Relaxed structures from a DFT study of Cr on Si's site at the Frank partial of interstitial type in Si (Fd-3m)

They can include metastable forms and reference structures, such as a clean host or a free molecule. Learned potentials proposed many of the starting structures, and made any amorphous part.

The defect in the dipole's cell (CrSi623, net moment 4 μB), relaxed in r2SCAN:
624
Lattice="20.0514 -20.3168 -0.0005 20.2121 20.3168 -0.0013 0 0 15.3992" pbc="T T T"
Si 25.358 -12.396 0.02
Si 18.652 -9.756 0.022
Si 14.122 -9.162 0.012
Si 20.901 -9.009 0.038
Si 14.137 -6.769 0.047
Si 30.037 6.478 0.01
Si 25.579 6.775 0.039
Si 18.799 9.023 0.036
Si 25.589 9.17 0.003
Si 21.048 9.771 0.016
Si 14.331 12.402 0.015
Si 25.374 -10.052 0.053
Si 27.659 -9.524 0.094
Si 27.656 -7.141 0.103
Si 20.927 -6.658 0.075
Si 29.919 -6.561 0.106
Si 23.206 -5.971 0.089
Si 16.373 -5.895 0.068
Si 29.944 -4.165 0.124
Si 23.254 -3.594 0.125
Si 16.386 -3.515 0.115
Si 25.54 -2.885 0.14
Si 11.798 -2.812 0.122
Si 18.666 -2.736 0.121
Si 21.053 2.749 0.118
Si 27.96 2.782 0.116
Si 23.337 3.525 0.108
Si 16.457 3.604 0.133
Si 23.341 5.907 0.061
Si 16.499 5.98 0.094
Si 9.778 6.558 0.127
Si 18.778 6.67 0.073
Si 12.042 7.141 0.112
Si 12.038 9.523 0.092
Si 14.322 10.057 0.053
Si 25.526 -0.462 0.237
Si 18.719 -0.364 0.183
Si 20.998 0.377 0.177
Si 14.169 2.894 0.163
Si 9.757 4.161 0.175
Si 27.82 0.27 0.312
Si 14.176 0.473 0.276
Si 11.913 -0.295 0.427
Cr 30.569 1.459 1.262
Si 8.29 -1.339 1.476
Si 6.001 -1.138 1.603
Si 35.721 -1.86 1.748
Si 33.596 -0.964 1.69
Si 5.936 1.123 1.661
Si 3.823 1.953 1.746
Si 37.761 1.98 1.741
Si 22.071 18.349 1.739
Si 19.703 -19.145 1.758
Si 17.562 -15.994 1.85
Si 6.382 -4.771 1.843
Si 8.499 -3.635 1.843
Si 33.104 1.326 1.787
Si 22.12 16.007 1.838
Si 19.924 19.162 1.758
Si 24.115 -16.065 1.875
Si 19.756 -15.201 1.864
Si 26.442 -13.256 1.943
Si 13.116 -13.132 1.892
Si 19.758 -12.868 1.904
Si 15.296 -12.195 1.903
Si 21.994 -12.139 1.922
Si 15.291 -9.846 1.935
Si 10.815 -9.573 1.9
Si 10.859 -7.192 1.893
Si 33.313 -4.733 1.893
Si 35.585 -4.184 1.869
Si 31.442 3.649 1.936
Si 6.36 4.736 1.9
Si 33.431 4.884 1.867
Si 28.856 7.191 1.899
Si 22.199 9.029 1.943
Si 28.901 9.579 1.892
Si 24.429 9.883 1.923
Si 17.699 12.161 1.916
Si 24.431 12.242 1.887
Si 19.934 12.888 1.897
Si 26.615 13.218 1.869
Si 13.247 13.258 1.94
Si 19.924 15.221 1.855
Si 28.741 -10.444 2.022
Si 22.021 -9.801 1.96
Si 24.298 -9.17 1.98
Si 17.517 -9.002 1.951
Si 30.997 -7.495 2.02
Si 24.328 -6.801 2.009
Si 17.529 -6.643 1.989
Si 26.614 -6.174 2.029
Si 12.98 -6.028 1.975
Si 19.791 -5.874 2.003
Si 12.968 -3.591 2.037
Si 19.823 -3.511 2.041
Si 15.23 -2.733 2.047
Si 24.499 2.742 2.036
Si 19.895 3.529 2.039
Si 26.772 3.588 2.021
Si 19.923 5.894 2
Si 26.737 6.029 1.965
Si 13.11 6.206 2.041
Si 22.187 6.666 1.981
Si 15.39 6.826 2.015
Si 8.694 7.493 2.037
Si 15.41 9.19 1.979
Si 17.684 9.823 1.957
Si 10.954 10.442 2.019
Si 26.674 -3.751 2.054
Si 28.971 -3.093 2.071
Si 22.113 -2.784 2.052
Si 22.147 -0.409 2.108
Si 24.419 0.346 2.15
Si 17.577 0.423 2.116
Si 17.604 2.799 2.06
Si 10.792 3.155 2.135
Si 13.072 3.799 2.078
Si 15.308 -0.338 2.173
Si 28.984 -0.604 2.275
Si 10.87 0.717 2.428
Si 8.815 -0.068 3.338
Si 31.058 0.213 3.311
Si 34.549 1.954 3.539
Si 5.022 -1.929 3.55
Si 32.528 -1.595 3.647
Si 36.722 1.184 3.636
Si 7.137 1.594 3.581
Si 20.728 -18.342 3.686
Si 2.866 -1.16 3.654
Si 36.807 -1.129 3.658
Si 2.817 1.153 3.669
Si 18.896 18.364 3.678
Si 20.83 -16.001 3.783
Si 23.047 -15.264 3.802
Si 16.499 -15.216 3.792
Si 16.445 -12.894 3.824
Si 23.08 -12.949 3.844
Si 18.655 -12.09 3.835
Si 11.959 -10.216 3.832
Si 9.707 -6.54 3.807
Si 5.176 -4.219 3.759
Si 9.724 -4.149 3.791
Si 32.246 -3.883 3.825
Si 7.442 3.877 3.822
Si 30.049 4.165 3.789
Si 34.553 4.245 3.796
Si 30.009 6.558 3.813
Si 32.133 7.739 3.816
Si 25.588 9.172 3.85
Si 27.749 10.24 3.817
Si 21.048 12.112 3.824
Si 27.788 12.607 3.797
Si 23.262 12.918 3.808
Si 16.606 12.977 3.831
Si 23.219 15.24 3.768
Si 16.624 15.297 3.782
Si 18.844 16.02 3.774
Si 25.36 -12.392 3.868
Si 25.377 -10.048 3.902
Si 18.66 -9.749 3.872
Si 27.661 -9.518 3.942
Si 14.124 -9.153 3.862
Si 20.909 -9.002 3.888
Si 14.138 -6.763 3.898
Si 20.935 -6.651 3.923
Si 23.215 -5.962 3.938
Si 16.374 -5.892 3.918
Si 27.961 2.829 3.949
Si 23.34 5.908 3.909
Si 16.499 5.98 3.943
Si 18.779 6.671 3.922
Si 25.576 6.778 3.885
Si 18.799 9.023 3.883
Si 12.038 9.524 3.941
Si 21.049 9.771 3.864
Si 14.323 10.056 3.902
Si 14.333 12.399 3.864
Si 27.658 -7.134 3.951
Si 29.917 -6.548 3.953
Si 29.935 -4.144 3.985
Si 23.265 -3.586 3.97
Si 16.387 -3.513 3.965
Si 25.559 -2.878 3.988
Si 11.798 -2.811 3.971
Si 18.667 -2.734 3.97
Si 18.721 -0.363 4.032
Si 21 0.378 4.023
Si 21.052 2.75 3.965
Si 14.169 2.894 4.012
Si 23.336 3.528 3.951
Si 16.457 3.604 3.982
Si 9.756 4.161 4.025
Si 9.777 6.558 3.977
Si 12.042 7.141 3.962
Si 25.594 -0.46 4.079
Si 14.174 0.473 4.125
Si 27.887 0.31 4.182
Si 11.91 -0.294 4.277
Si 8.288 -1.338 5.327
Si 31.463 1.413 5.352
Si 6 -1.14 5.454
Si 5.932 1.122 5.51
Si 33.733 1.177 5.521
Si 19.7 -19.143 5.6
Si 35.848 -1.94 5.602
Si 33.75 -1.088 5.552
Si 3.821 1.953 5.595
Si 37.759 1.986 5.576
Si 22.064 18.35 5.585
Si 19.914 19.161 5.602
Si 24.115 -16.065 5.724
Si 17.576 -15.991 5.709
Si 19.768 -15.202 5.719
Si 13.098 -13.181 5.736
Si 10.857 -7.186 5.745
Si 6.383 -4.771 5.693
Si 33.335 -4.733 5.749
Si 35.626 -4.24 5.721
Si 8.499 -3.634 5.693
Si 31.226 3.694 5.723
Si 6.36 4.736 5.75
Si 33.336 4.816 5.712
Si 28.853 7.21 5.746
Si 28.896 9.592 5.745
Si 24.432 12.242 5.737
Si 19.936 12.886 5.745
Si 26.615 13.218 5.718
Si 19.926 15.218 5.702
Si 22.121 16.007 5.687
Si 26.442 -13.255 5.792
Si 19.761 -12.869 5.756
Si 15.279 -12.214 5.751
Si 21.994 -12.143 5.773
Si 15.283 -9.859 5.784
Si 22.017 -9.807 5.81
Si 10.812 -9.563 5.753
Si 24.292 -9.181 5.83
Si 17.512 -9.008 5.8
Si 17.527 -6.647 5.838
Si 12.979 -6.025 5.825
Si 19.923 5.894 5.849
Si 26.734 6.043 5.815
Si 22.187 6.667 5.83
Si 22.199 9.03 5.792
Si 15.411 9.19 5.829
Si 17.685 9.825 5.804
Si 24.429 9.883 5.772
Si 17.7 12.164 5.76
Si 13.253 13.258 5.789
Si 28.742 -10.441 5.871
Si 31 -7.488 5.867
Si 24.314 -6.816 5.86
Si 26.594 -6.2 5.881
Si 19.791 -5.875 5.851
Si 26.635 -3.792 5.909
Si 12.967 -3.59 5.887
Si 19.825 -3.511 5.888
Si 28.911 -3.147 5.95
Si 22.117 -2.783 5.897
Si 15.23 -2.732 5.897
Si 22.158 -0.407 5.944
Si 24.498 2.748 5.878
Si 17.604 2.799 5.909
Si 19.895 3.53 5.886
Si 26.763 3.608 5.861
Si 13.072 3.798 5.928
Si 13.11 6.205 5.89
Si 15.391 6.826 5.865
Si 8.695 7.495 5.886
Si 10.955 10.447 5.866
Si 15.307 -0.338 6.022
Si 17.576 0.423 5.963
Si 24.438 0.351 5.978
Si 10.792 3.154 5.984
Si 28.842 -0.706 6.216
Si 10.866 0.717 6.279
Si 30.876 0.077 7.147
Si 8.809 -0.067 7.191
Si 5.02 -1.932 7.4
Si 7.126 1.593 7.436
Si 20.723 -18.345 7.537
Si 32.542 -1.581 7.457
Si 2.863 -1.162 7.502
Si 36.839 -1.137 7.53
Si 2.813 1.152 7.518
Si 36.82 1.177 7.527
Si 34.68 1.959 7.471
Si 18.922 18.356 7.542
Si 20.835 -16.003 7.638
Si 16.481 -15.214 7.634
Si 5.178 -4.223 7.61
Si 9.722 -4.147 7.643
Si 34.528 4.25 7.629
Si 23.221 15.239 7.617
Si 16.641 15.274 7.649
Si 18.857 16.013 7.628
Si 23.051 -15.267 7.655
Si 23.08 -12.953 7.695
Si 16.441 -12.894 7.671
Si 25.359 -12.396 7.719
Si 18.653 -12.092 7.684
Si 11.96 -10.222 7.678
Si 18.656 -9.752 7.722
Si 14.121 -9.156 7.711
Si 20.904 -9.006 7.738
Si 14.137 -6.765 7.746
Si 9.706 -6.537 7.66
Si 32.251 -3.871 7.664
Si 7.441 3.875 7.672
Si 29.972 4.181 7.65
Si 29.996 6.568 7.666
Si 25.573 6.782 7.737
Si 32.129 7.733 7.66
Si 18.801 9.024 7.732
Si 25.585 9.176 7.702
Si 21.051 9.77 7.715
Si 27.745 10.245 7.672
Si 21.05 12.111 7.674
Si 14.336 12.398 7.715
Si 27.785 12.611 7.65
Si 23.264 12.916 7.659
Si 16.614 12.96 7.689
Si 25.375 -10.052 7.752
Si 27.659 -9.524 7.792
Si 27.656 -7.141 7.802
Si 20.928 -6.656 7.773
Si 29.92 -6.56 7.808
Si 23.206 -5.97 7.788
Si 16.373 -5.893 7.766
Si 29.939 -4.163 7.841
Si 23.25 -3.594 7.822
Si 16.387 -3.514 7.813
Si 25.536 -2.888 7.842
Si 11.797 -2.81 7.822
Si 18.667 -2.735 7.817
Si 21.051 2.751 7.813
Si 27.911 2.823 7.803
Si 23.334 3.528 7.799
Si 16.459 3.603 7.832
Si 23.339 5.91 7.759
Si 16.501 5.979 7.793
Si 9.776 6.556 7.826
Si 18.78 6.671 7.771
Si 12.041 7.139 7.81
Si 12.038 9.522 7.788
Si 14.323 10.054 7.752
Si 25.532 -0.465 7.945
Si 18.722 -0.363 7.875
Si 21.002 0.378 7.863
Si 14.17 2.894 7.862
Si 9.755 4.159 7.874
Si 14.174 0.474 7.974
Si 11.911 -0.295 8.126
Si 27.792 0.301 8.065
Si 31.387 1.359 9.128
Si 8.282 -1.34 9.178
Si 5.993 -1.14 9.306
Si 33.667 1.156 9.346
Si 33.727 -1.107 9.393
Si 5.917 1.122 9.367
Si 22.077 18.347 9.442
Si 19.734 -19.146 9.476
Si 6.382 -4.776 9.549
Si 8.497 -3.635 9.546
Si 35.835 -1.941 9.452
Si 3.8 1.949 9.457
Si 37.803 1.986 9.469
Si 31.203 3.648 9.538
Si 22.127 16.005 9.539
Si 19.931 19.16 9.464
Si 24.115 -16.07 9.577
Si 17.567 -15.989 9.552
Si 19.76 -15.202 9.566
Si 26.44 -13.258 9.643
Si 13.087 -13.198 9.579
Si 19.757 -12.871 9.605
Si 15.269 -12.223 9.598
Si 21.991 -12.146 9.622
Si 15.277 -9.867 9.632
Si 10.812 -9.569 9.601
Si 17.505 -9.014 9.65
Si 10.857 -7.191 9.594
Si 33.328 -4.732 9.593
Si 35.621 -4.243 9.569
Si 6.359 4.732 9.6
Si 33.313 4.794 9.553
Si 28.846 7.212 9.601
Si 22.2 9.029 9.645
Si 28.893 9.59 9.599
Si 24.431 9.882 9.628
Si 17.705 12.154 9.617
Si 24.431 12.241 9.591
Si 19.939 12.883 9.597
Si 26.618 13.212 9.577
Si 13.25 13.258 9.637
Si 19.933 15.215 9.557
Si 28.74 -10.447 9.721
Si 22.012 -9.811 9.66
Si 24.287 -9.187 9.679
Si 31.001 -7.503 9.717
Si 24.307 -6.824 9.71
Si 17.521 -6.653 9.687
Si 26.587 -6.21 9.73
Si 12.979 -6.028 9.675
Si 19.783 -5.881 9.701
Si 12.968 -3.591 9.736
Si 19.815 -3.517 9.738
Si 22.102 -2.789 9.749
Si 15.231 -2.733 9.746
Si 24.479 2.743 9.735
Si 19.899 3.531 9.739
Si 26.74 3.601 9.72
Si 19.924 5.896 9.701
Si 26.728 6.04 9.667
Si 13.11 6.206 9.739
Si 22.19 6.667 9.683
Si 15.391 6.824 9.714
Si 8.693 7.49 9.736
Si 15.412 9.187 9.678
Si 17.687 9.819 9.656
Si 10.956 10.436 9.716
Si 26.622 -3.804 9.757
Si 28.899 -3.165 9.795
Si 22.125 -0.412 9.799
Si 24.388 0.346 9.839
Si 17.578 0.423 9.81
Si 17.607 2.799 9.759
Si 10.792 3.153 9.834
Si 13.072 3.799 9.777
Si 15.309 -0.338 9.869
Si 28.813 -0.727 10.054
Si 10.87 0.716 10.127
Si 8.814 -0.067 11.037
Si 30.85 0.076 10.968
Si 5.018 -1.929 11.256
Si 32.519 -1.581 11.306
Si 7.134 1.593 11.278
Si 34.611 1.942 11.313
Si 20.703 -18.347 11.428
Si 2.86 -1.161 11.363
Si 36.829 -1.137 11.378
Si 2.799 1.152 11.393
Si 36.769 1.176 11.374
Si 18.914 18.358 11.392
Si 20.828 -16.006 11.486
Si 23.046 -15.27 11.503
Si 16.47 -15.223 11.479
Si 23.076 -12.956 11.545
Si 16.433 -12.903 11.518
Si 18.645 -12.098 11.533
Si 11.959 -10.229 11.526
Si 9.707 -6.542 11.511
Si 5.175 -4.219 11.462
Si 9.724 -4.151 11.493
Si 32.242 -3.873 11.511
Si 7.442 3.876 11.522
Si 29.978 4.151 11.486
Si 34.515 4.236 11.467
Si 30.003 6.543 11.509
Si 32.127 7.723 11.506
Si 27.757 10.225 11.538
Si 21.048 12.112 11.528
Si 27.791 12.597 11.51
Si 23.261 12.918 11.512
Si 16.613 12.961 11.538
Si 23.218 15.24 11.473
Si 16.641 15.275 11.496
Si 18.855 16.014 11.476
Si 25.355 -12.4 11.569
Si 25.37 -10.057 11.602
Si 18.65 -9.758 11.571
Si 27.655 -9.53 11.641
Si 14.119 -9.16 11.56
Si 20.898 -9.013 11.587
Si 14.136 -6.769 11.596
Si 20.921 -6.662 11.622
Si 23.198 -5.979 11.638
Si 16.372 -5.896 11.617
Si 27.911 2.802 11.645
Si 23.342 5.909 11.614
Si 16.5 5.98 11.643
Si 18.779 6.671 11.624
Si 25.581 6.775 11.596
Si 18.799 9.024 11.587
Si 25.59 9.169 11.558
Si 12.039 9.52 11.64
Si 21.049 9.77 11.567
Si 14.323 10.052 11.6
Si 14.336 12.395 11.561
Si 27.65 -7.15 11.651
Si 29.916 -6.576 11.652
Si 29.931 -4.187 11.68
Si 23.238 -3.603 11.67
Si 16.385 -3.516 11.665
Si 25.522 -2.904 11.69
Si 11.799 -2.812 11.672
Si 18.665 -2.737 11.67
Si 18.714 -0.364 11.729
Si 20.989 0.378 11.721
Si 21.052 2.751 11.67
Si 14.17 2.895 11.712
Si 23.337 3.528 11.661
Si 16.459 3.603 11.682
Si 9.756 4.159 11.725
Si 9.777 6.556 11.677
Si 12.041 7.139 11.661
Si 25.499 -0.481 11.785
Si 14.177 0.473 11.824
Si 27.749 0.272 11.889
Si 11.914 -0.295 11.975
Si 8.291 -1.339 13.026
Si 31.326 1.297 12.978
Si 6.003 -1.139 13.154
Si 33.716 -1.103 13.241
Si 5.939 1.122 13.213
Si 33.612 1.159 13.22
Si 19.65 -19.144 13.349
Si 35.825 -1.936 13.3
Si 3.828 1.953 13.302
Si 22.059 18.353 13.297
Si 19.907 19.162 13.323
Si 24.116 -16.065 13.426
Si 17.557 -15.998 13.397
Si 19.753 -15.21 13.413
Si 13.084 -13.208 13.426
Si 15.266 -12.228 13.447
Si 10.859 -7.196 13.445
Si 6.383 -4.771 13.395
Si 33.333 -4.738 13.431
Si 35.621 -4.238 13.413
Si 8.5 -3.634 13.394
Si 37.688 1.977 13.358
Si 31.215 3.6 13.369
Si 33.312 4.783 13.396
Si 24.431 12.241 13.44
Si 19.934 12.888 13.449
Si 26.614 13.219 13.422
Si 19.922 15.22 13.411
Si 22.117 16.01 13.392
Si 26.442 -13.256 13.493
Si 19.749 -12.878 13.454
Si 21.984 -12.153 13.472
Si 15.276 -9.871 13.482
Si 22.005 -9.819 13.509
Si 10.815 -9.577 13.452
Si 24.278 -9.198 13.529
Si 17.505 -9.015 13.5
Si 17.522 -6.654 13.538
Si 12.98 -6.03 13.525
Si 6.36 4.735 13.45
Si 26.746 6.025 13.524
Si 22.187 6.666 13.533
Si 28.885 7.153 13.476
Si 22.199 9.029 13.495
Si 15.41 9.191 13.53
Si 28.913 9.553 13.465
Si 17.683 9.827 13.51
Si 24.429 9.883 13.476
Si 17.698 12.166 13.474
Si 13.251 13.254 13.482
Si 28.741 -10.444 13.571
Si 31.001 -7.498 13.568
Si 24.294 -6.839 13.559
Si 26.569 -6.232 13.58
Si 19.785 -5.881 13.552
Si 26.594 -3.838 13.605
Si 12.968 -3.593 13.587
Si 19.818 -3.517 13.591
Si 28.86 -3.222 13.621
Si 22.107 -2.788 13.602
Si 15.23 -2.734 13.597
Si 24.499 2.74 13.593
Si 17.604 2.799 13.61
Si 19.895 3.529 13.591
Si 26.777 3.588 13.575
Si 13.073 3.799 13.628
Si 19.923 5.893 13.551
Si 13.11 6.206 13.59
Si 15.391 6.827 13.565
Si 8.694 7.493 13.586
Si 10.956 10.44 13.568
Si 22.127 -0.41 13.651
Si 15.307 -0.339 13.722
Si 24.393 0.345 13.693
Si 17.576 0.423 13.665
Si 10.793 3.154 13.684
Si 28.755 -0.816 13.818
Si 10.873 0.716 13.977
Si 30.743 -0.081 14.753
Si 8.818 -0.068 14.888
Si 5.023 -1.929 15.1
Si 32.499 -1.599 15.138
Si 7.142 1.594 15.131
Si 20.728 -18.344 15.244
Si 2.868 -1.16 15.205
Si 36.791 -1.128 15.239
Si 2.818 1.153 15.221
Si 20.828 -16.002 15.334
Si 16.476 -15.23 15.325
Si 5.176 -4.219 15.309
Si 9.724 -4.15 15.341
Si 32.259 -3.886 15.35
Si 36.611 1.181 15.278
Si 34.393 1.929 15.275
Si 34.519 4.232 15.308
Si 27.788 12.605 15.349
Si 23.219 15.241 15.319
Si 18.839 16.023 15.33
Si 18.884 18.368 15.251
Si 23.045 -15.266 15.353
Si 23.078 -12.952 15.394
Si 16.43 -12.905 15.368
Si 18.644 -12.099 15.382
Si 11.959 -10.234 15.377
Si 9.707 -6.541 15.358
Si 7.444 3.878 15.371
Si 30.098 4.032 15.394
Si 32.136 7.713 15.362
Si 27.75 10.237 15.371
Si 21.048 12.113 15.376
Si 23.261 12.918 15.359
Si 16.604 12.979 15.396
Si 16.62 15.299 15.36
